diamond cubic Si (space group Fd-3m, #227), Y interstitial, charge +2, spin 1/2, about C3v symmetry, nucleus: Si with 4 Si at 2.31 to 2.35 Å, 4.86 Å from the atom with the most spin
functional: HSE06
remark: the isotropic part lacks core polarization
isotropic ²⁹Si hyperfine coupling a: -14.7 MHz
axial ²⁹Si hyperfine coupling b (A∥ = a + 2b): 0.15 MHz

H-transfer step from adsorbed CH3 to the Ru(10-11) surface, CH3* → CH2* + H*
functional: harmonic transition-state theory on optB88-vdW//rev-vdW-DF2
remark: the same calculation in rev-vdW-DF2 missed its lab check on barriers
log10 of the forward rate constant in s⁻¹ (200 °C): 8.9
log10 of the forward rate constant in s⁻¹ (300 °C): 9.6
log10 of the forward rate constant in s⁻¹ (400 °C): 10.1
log10 of the backward rate constant in s⁻¹ (300 °C, per site at unit coverages): 7.0